DFT results

With HSE06 on r²SCAN+rVV10 geometries, we obtain for Y substituting for Hf paired with an O vacancy at the 180° domain wall on (100) in polar orthorhombic (Pca2₁) HfO2 (same sign of tetragonal distortion in both domains, no polar-layer offset, defect of charge +1 at fractional coordinates (0, 0, 0) and (0.25, -0.25, 0.25) of the paraelectric parent, 3-coordinated oxygen site, wall area 51 Å² per defect) (remark: not checked against measurements; the defect changes its form as the wall passes; a layer can be half reversed, so the wall's places are only nominal; the wall slides freely from some places; the fixed cell favours places midway through a step; the wall is held partway through a step, so it depends on the defects' spacing; uncorrected for its images' field, which can attract the wall) a binding energy to the wall (positive if they attract) of 0.414 eV.
Calculations on a vacancy on the O sublattice at the 180° ferroelectric domain wall on (010) in polar orthorhombic (Pca2₁) HfO2 (with the tetragonal pattern reversed and the polar layers in register, which is locally Pbca, at +1% biaxial strain across the polar axis, charge 0, defect at (0.25, 0.75, 0.25) of the non-polar parent's cell, 3-fold O site, one defect per 53 Å² of wall) with r²SCAN on r²SCAN+rVV10 geometries (remark: not checked against measurements) yield a binding energy to the wall (positive if they attract) of 0.010 eV and a size of its energy difference between the two domains of 0.000 eV.
With LDA on r²SCAN+rVV10 geometries, we obtain for In on the Hf sublattice at the 180° domain boundary on (010) in polar orthorhombic Hf0.5Zr0.5O2 (Pca2_1, No. 29) (tetragonal distortion in antiphase across a Pbca-like boundary, polar layers not offset, cation planes alternating along the c axis, net charge -1, defect at nonpolar parent coordinates (0, 0, 0), 53 Å² of boundary per defect) (remark: not checked against measurements; uncorrected for its images' field, which can attract the wall) a binding energy to the wall (positive if they attract) of 0.027 eV and a size of its energy difference between the two domains of 0.001 eV.
With r²SCAN+rVV10, we obtain for the boron–scandium pair on the aluminum sublattice at the 180-degree (10-10) domain wall in wurtzite-type AlN (m-plane IDB*, defect in the 0 charge state at (0.333, 0.667, 0) + (-0.333, 0.333, -0.5), nonpolar parent setting, areal density 1/(93 Å²)) (remark: not checked against measurements) a binding energy to the wall (positive if they attract) of 0.129 eV and a size of its energy difference between the two domains of 0.086 eV.
Calculations on Sc_Al–O_N pair at the 180° (10-10) domain wall in wurtzite AlN (m-plane IDB*, defect in the +1 charge state at (0.333, 0.667, 0) + (0.667, 0.333, 0), nonpolar parent setting, areal density 1/(93 Å²)) with r²SCAN on r²SCAN+rVV10 geometries (remark: not checked against measurements; uncorrected for its images' field, which can attract the wall) yield a binding energy to the wall (positive if they attract) of 0.090 eV and a size of its energy difference between the two domains of 0.000 eV.
With HSE06 on r²SCAN+rVV10 geometries, we obtain for Ga in place of Zn at the 180° domain wall on (21-30) in wurtzite ZnO (an IDB* with a kink every 2½ cells, whose step moves those kinks, charge +1, one defect per 89 Å² of wall) (remark: not checked against measurements; uncorrected for its images' field, which can attract the wall) a binding energy to the wall (positive if they attract) of 0.083 eV and a size of its energy difference between the two domains of 0.002 eV.
With r²SCAN+rVV10, we obtain for Y replacing Al at the 180° (21-30) DW in wurtzite-phase AlN (IDB*-type domain wall, kink period 2½ cells, stepping by propagation of existing kinks, biaxially strained +2% normal to the polar direction, charge 0, one defect for every 82 Å² of wall) (remark: not checked against measurements) a binding energy to the wall (positive if they attract) of 0.147 eV and a size of its energy difference between the two domains of 0.000 eV.
Calculations on Ta in place of Hf paired with N in place of O at the 180° domain wall on (010) in polar orthorhombic (Pca21) HfO2 (opposite sign of tetragonal distortion in the two domains, no polar-layer offset, local Pbca structure, defect of charge 0 at fractional coordinates (0, 0, 0) and (0.25, -0.25, 0.25) of the paraelectric parent, 3-coordinated oxygen site, wall area 53 Å² per defect) with r²SCAN+rVV10 (remark: not checked against measurements) yield a binding energy to the wall (positive if they attract) of 0.084 eV and a size of its energy difference between the two domains of 0.000 eV.
With r²SCAN+rVV10, we obtain for Sc in place of Al at the 180° domain wall on (21-30) in wurtzite AlN (an IDB* with a kink every 2½ cells, whose step moves those kinks, charge 0, one defect per 82 Å² of wall) (remark: not checked against measurements) a binding energy to the wall (positive if they attract) of 0.075 eV and a size of its energy difference between the two domains of 0.000 eV.
Calculations on two Mg atoms substituting for Zn, paired, at the 180° domain wall on (21-30) in wurtzite ZnO (stepped IDB* (a kink each 2½ cells), propagating through movement of those kinks, net defect charge 0, defect coordinates (0.333, 0.667, 0) and (-0.333, 0.333, -0.5) referred to the cell of the nonpolar parent phase, one defect in each 89 Å² of wall) with HSE06 on r²SCAN+rVV10 geometries (remark: not checked against measurements) yield a binding energy to the wall (positive if they attract) of 0.021 eV and a size of its energy difference between the two domains of 0.001 eV.
Calculations on Zr in place of Hf at the 180° domain wall on (010) in polar orthorhombic (Pca21) Hf0.5Zr0.5O2 (with the tetragonal pattern kept and the polar layers in register, cations ordered in planes that alternate along c, at +1% biaxial strain across the polar axis, charge 0, defect at (0, 0, 0) of the non-polar parent's cell, one defect per 53 Å² of wall) with r²SCAN+rVV10 (remark: not checked against measurements) yield a binding energy to the wall (positive if they attract) of 0.020 eV and a size of its energy difference between the two domains of 0.000 eV.
With PBEsol on r²SCAN+rVV10 geometries, we obtain for Mg_Al–O_N pair at the 180° (21-30) domain wall in wurtzite AlN (stepped IDB* (a kink each 2½ cells), propagating through movement of those kinks, net defect charge 0, defect coordinates (0.333, 0.667, 0) and (0.333, 0.667, -0.5) referred to the cell of the nonpolar parent phase, one defect in each 82 Å² of wall) (remark: not checked against measurements) a binding energy to the wall (positive if they attract) of 0.089 eV and a size of its energy difference between the two domains of 0.477 eV.
Calculations on Ge in place of Al at the 180° domain wall on (11-20) in wurtzite AlN (the armchair inversion boundary, charge +1, one defect per 107 Å² of wall) with LDA on r²SCAN+rVV10 geometries (remark: not checked against measurements; uncorrected for its images' field, which can attract the wall) yield a binding energy to the wall (positive if they attract) of -0.009 eV and a size of its energy difference between the two domains of 0.000 eV.
Calculations on La on the Hf sublattice at the 180° domain boundary on (010) in polar orthorhombic Hf0.5Zr0.5O2 (Pca2_1, No. 29) (with the tetragonal pattern reversed and the polar layers in register, which is locally Pbca, cations ordered in planes that alternate along c, at +1% biaxial strain across the polar axis, charge -1, defect at (0, 0, 0) of the non-polar parent's cell, one defect per 53 Å² of wall) with HSE06 on r²SCAN+rVV10 geometries (remark: not checked against measurements; uncorrected for its images' field, which can attract the wall) yield a binding energy to the wall (positive if they attract) of 0.095 eV and a size of its energy difference between the two domains of 0.000 eV.
Calculations on Ca in place of Al at the 180° domain wall on (11-20) in wurtzite AlN (the armchair inversion boundary, charge -1, one defect per 107 Å² of wall) with r²SCAN+rVV10 (remark: not checked against measurements; uncorrected for its images' field, which can attract the wall) yield a binding energy to the wall (positive if they attract) of 0.045 eV and a size of its energy difference between the two domains of 0.000 eV.
Calculations on Mg replacing Al at the 180° (10-10) DW in wurtzite-phase AlN (IDB* zigzag wall, q = -1, 185 Å² of wall per defect) with HSE06 on r²SCAN+rVV10 geometries (remark: not checked against measurements; uncorrected for its images' field, which can attract the wall) yield a binding energy to the wall (positive if they attract) of 0.083 eV and a size of its energy difference between the two domains of 0.000 eV.
With LDA on r²SCAN+rVV10 geometries, we obtain for O replacing N at the 180° (21-30) DW in wurtzite-phase AlN (IDB*-type domain wall, kink period 2½ cells, stepping by propagation of existing kinks, biaxially strained +4% normal to the polar direction, charge +1, one defect for every 83 Å² of wall) (remark: not checked against measurements; uncorrected for its images' field, which can attract the wall) a binding energy to the wall (positive if they attract) of 0.098 eV and a size of its energy difference between the two domains of 0.001 eV.
Calculations on C in place of N at the 180° domain wall on (21-30) in wurtzite AlN (an IDB* with a kink every 2½ cells, whose step moves those kinks, at +2% biaxial strain across the polar axis, charge -1, one defect per 82 Å² of wall) with LDA on r²SCAN+rVV10 geometries (remark: not checked against measurements; uncorrected for its images' field, which can attract the wall) yield a binding energy to the wall (positive if they attract) of 0.013 eV and a size of its energy difference between the two domains of 0.000 eV.
Calculations on an aluminum vacancy point defect sitting on the 180° wall between polar domains, wall plane (21-30), in AlN with the wurtzite (B4) structure (IDB* structure, kink-kink separation 2.5 cells, kink-mediated wall motion using the existing kinks, defect charge state q = -3, areal density 1/(82 Å²) on the wall) with PBEsol on r²SCAN+rVV10 geometries (remark: not checked against measurements; uncorrected for its images' field, which can attract the wall) yield a binding energy to the wall (positive if they attract) of 0.602 eV and a size of its energy difference between the two domains of 0.000 eV.
Calculations on In in place of Li at the 180° domain wall on (11-20) in R3c LiNbO3 (the Y wall, charge +2, defect at (0.25, 0.25, 0.25) of the non-polar parent's rhombohedral cell, one defect per 82 Å² of wall) with PBEsol on r²SCAN+rVV10 geometries (remark: not checked against measurements; uncorrected for its images' field, which can attract the wall) yield a binding energy to the wall (positive if they attract) of 0.006 eV and a size of its energy difference between the two domains of 0.001 eV.
Calculations on Si_Hf at the head-to-tail 90° (011) DW in o-HfO2 (Pca21) (twinning by the b/c axis swap (a,c,b), defect in charge state 0 located at (0, 0, 0) in the cell of the nonpolar parent structure, one per 74 Å² of twin wall) with r²SCAN+rVV10 (remark: not checked against measurements; the wall slides freely from some places) yield a binding energy to the wall (positive if they attract) of 0.552 eV.
With HSE06 on r²SCAN+rVV10 geometries, we obtain for N in place of O at the 180° domain wall on (010) in polar orthorhombic (Pca21) HfO2 (with the tetragonal pattern kept and the polar layers in register, charge -1, defect at (0.25, 0.75, 0.25) of the non-polar parent's cell, 3-fold O site, one defect per 106 Å² of wall) (remark: not checked against measurements; uncorrected for its images' field, which can attract the wall) a binding energy to the wall (positive if they attract) of 0.156 eV and a size of its energy difference between the two domains of 0.003 eV.
Calculations on the magnesium–hafnium pair on the aluminum sublattice at the 180-degree (21-30) domain wall in wurtzite-type AlN (stepped IDB* (a kink each 2½ cells), propagating through movement of those kinks, net defect charge 0, defect coordinates (0.333, 0.667, 0) and (-0.667, -0.333, 0) referred to the cell of the nonpolar parent phase, one defect in each 82 Å² of wall) with LDA on r²SCAN+rVV10 geometries (remark: not checked against measurements) yield a binding energy to the wall (positive if they attract) of 0.065 eV and a size of its energy difference between the two domains of 0.000 eV.
With HSE06 on r²SCAN+rVV10 geometries, we obtain for W substituting for Nb at a (11-20)-oriented 180° domain wall in R3c LiNbO3 (Y wall, defect charge +1 e, site (0, 0, 0) of the paraelectric rhombohedral parent cell, A_wall = 82 Å² per defect) (remark: not checked against measurements; uncorrected for its images' field, which can attract the wall) a binding energy to the wall (positive if they attract) of 0.006 eV and a size of its energy difference between the two domains of 0.004 eV.